Calculated properties

We ran PBEsol on FeIr2Pt (space group I-4m2) (remark: without LO-TO splitting) and found that its top zone-centre optical mode is 212 cm-1.
We ran PBEsol on Sc₄RhInGa₂ (space group R-3m) (remark: without LO-TO splitting) and found that its top zone-centre optical mode is 252 cm-1.
When Nb₅Bi (space group Cmmm) is calculated with PET-MAD-S 1.6 (machine-learned potential) (remark: without LO-TO splitting), the top zone-centre optical mode is 221 cm-1.
We ran PBEsol on SrGeF (space group R-3m) (remark: without LO-TO splitting) and found that its top zone-centre optical mode is 273 cm-1.
When La₄RuZn₂ (space group C2/m) is calculated with PET-OMAD-S (machine-learned potential) (remark: without LO-TO splitting), the top zone-centre optical mode is 198 cm-1.
We ran PBEsol on Sr2MgZnBi4 (space group I-4m2) (remark: without LO-TO splitting) and found that its top zone-centre optical mode is 250 cm-1.
When MnNi₃Zn₂ (space group P-3m1) is calculated with r2SCAN (remark: without LO-TO splitting), the top zone-centre optical mode is 268 cm-1.
When Mg3Pd2Ag3 (space group P-62m) is calculated with PET-OMat-S (machine-learned potential) (remark: without LO-TO splitting), the top zone-centre optical mode is 274 cm-1.
We ran PET-OMAD-S (machine-learned potential) on Nb₃W₂Mo₃ (space group P-1) (remark: without LO-TO splitting) and found that its top zone-centre optical mode is 258 cm-1.
We ran PBEsol on La₃NiCu₃ (space group C2/m) (remark: without LO-TO splitting) and found that its top zone-centre optical mode is 209 cm-1.
When Ti₄InGa (space group C2/m) is calculated with SevenNet-0 (machine-learned potential) (remark: doubtful: it relaxed to a cell whose proportions differ from the given one's by over 8%; without LO-TO splitting), the top zone-centre optical mode is 225 cm-1.
We ran PBEsol on Ca₂Ni₃CuSi₂ (space group P3m1) (remark: without LO-TO splitting) and found that its top zone-centre optical mode is 385 cm-1.
When Pd₆SnTe₂ (space group P-62m) is calculated with PBEsol (remark: without LO-TO splitting), the top zone-centre optical mode is 188 cm-1.
We ran PET-OMat-S (machine-learned potential) on Y₄Au₃Zn (space group P4/mmm) (remark: without LO-TO splitting) and found that its top zone-centre optical mode is 156 cm-1.
We ran MACE-MPA-0 (machine-learned potential) on Ca₄Pt₃ (space group R-3m) (remark: without LO-TO splitting) and found that its top zone-centre optical mode is 216 cm-1.
When Mg₅IrPd₄ (space group P4/mmm) is calculated with PET-OMAD-S (machine-learned potential) (remark: without LO-TO splitting), the top zone-centre optical mode is 339 cm-1.
We ran MACE-MPA-0 (machine-learned potential) on NiCuAl₂ (space group R3m) (remark: without LO-TO splitting) and found that its top zone-centre optical mode is 343 cm-1.
We ran PET-OMat-S (machine-learned potential) on BaMgAgGa (space group R3m) (remark: without LO-TO splitting) and found that its top zone-centre optical mode is 255 cm-1.
When MoNi2 (space group I4/mmm) is calculated with MACE-MPA-0 (machine-learned potential) (remark: without LO-TO splitting), the top zone-centre optical mode is 211 cm-1.
We ran PBEsol on MnFe₂Ni (space group P3m1) (remark: without LO-TO splitting) and found that its top zone-centre optical mode is 328 cm-1.
We ran rVV10 on Ge₄SSe₃ (space group P2₁/m) (remark: without LO-TO splitting) and found that its top zone-centre optical mode is 271 cm-1.
We ran PET-OMat-S (machine-learned potential) on InAl₄P₅ (space group I-4) (remark: without LO-TO splitting) and found that its top zone-centre optical mode is 426 cm-1.
We ran PBEsol on Zr4C2TeSe (space group P-6m2) (remark: without LO-TO splitting) and found that its top zone-centre optical mode is 547 cm-1.
We ran PBEsol on Co₂Pt₃Cu (space group P4/mmm) (remark: without LO-TO splitting) and found that its top zone-centre optical mode is 267 cm-1.
We ran PBEsol on Ta₃WMo (space group C2/m) (remark: without LO-TO splitting) and found that its top zone-centre optical mode is 232 cm-1.
We ran PET-OMat-S (machine-learned potential) on Sr4Sb2N (space group I4/mmm) (remark: without LO-TO splitting) and found that its top zone-centre optical mode is 319 cm-1.
When V₄Cr₂Mn₃ (space group P-3m1) is calculated with PET-OMat-S (machine-learned potential) (remark: without LO-TO splitting), the top zone-centre optical mode is 314 cm-1.
We ran MACE-MPA-0 (machine-learned potential) on MnPt₃Sb₈ (space group R-3) (remark: not the ground state; without LO-TO splitting) and found that its top zone-centre optical mode is 223 cm-1.
We ran PBEsol on FeIr₅In₄ (space group P4/mmm) (remark: without LO-TO splitting) and found that its top zone-centre optical mode is 249 cm-1.
We ran EAM (force field) on Ti₄W (space group P2₁/m) (remark: without LO-TO splitting) and found that its top zone-centre optical mode is 302 cm-1.
We ran SevenNet-l3i5 (machine-learned potential) on BaPd₂Ga (space group Pmmn) (remark: without LO-TO splitting) and found that its top zone-centre optical mode is 218 cm-1.
When Zr2Co2Cu (space group P4/mbm) is calculated with PET-OMat-S (machine-learned potential) (remark: without LO-TO splitting), the top zone-centre optical mode is 240 cm-1.